Calculated properties

Task: estimate the WC result for SrLaYF8 (C2, No. 5) (remark: doubtful: it includes the strain energy of another functional's geometry).
Answer: energy of mixing from SrY2F8 and SrLa2F8 in the C2/m structure 8.888 meV/atom